Simulation summary

the tetragonal YAu2(001) surface (space group I4/mmm, tetragonal) (4.5 Å slab) was studied in r2SCAN+SOC, where its DOS within ~0.2 eV of EF equals 0.688 states/eV per atom.